the lead tin sulfide Pb₄SnS₅ (space group C2/m) was studied in GGA-PBEsol, where its arithmetic mean of the Voigt and Reuss shear moduli equals 33.19 GPa, its E_Hill equals 83.94 GPa, its VRH Poisson's ratio equals 0.264, its longitudinal sound velocity vl (polycrystalline) equals 3.776 km s⁻¹, its vt (polycrystal) equals 2.137 km s⁻¹ and its elastic-constant Debye temperature TD equals 241.0 K.

Within SevenNet-l3i5 (machine-learned potential), MgZn7S2O6 (space group P3m1) is found to have an arithmetic mean of the Voigt and Reuss shear moduli of 33.36 GPa, an E_Hill of 90.33 GPa, an elastic tensor component C11 of 145.5 GPa, an elastic tensor component C12 of 86.63 GPa, an elastic tensor component C13 of 74.12 GPa and an elastic tensor component C33 of 167.2 GPa.

Within PET-OMat-S (machine-learned potential), Mn4InAl (space group Cmmm) is found to have an arithmetic mean of the Voigt and Reuss shear moduli of 87.34 GPa, an E_Hill of 218.5 GPa, a VRH Poisson's ratio of 0.251, a longitudinal sound velocity vl (polycrystalline) of 5.865 km s⁻¹, a vt (polycrystal) of 3.383 km s⁻¹ and an elastic-constant Debye temperature TD of 474.2 K.

In₄Al₃P₄Sb₃ (space group R3m) was studied in PET-MAD-S 1.6 (machine-learned potential), where its arithmetic mean of the Voigt and Reuss shear moduli equals 27.99 GPa, its E_Hill equals 72.35 GPa, its elastic tensor component C11 equals 99.97 GPa, its elastic tensor component C12 equals 39.61 GPa, its elastic tensor component C13 equals 32.45 GPa and its elastic tensor component C33 equals 114.4 GPa.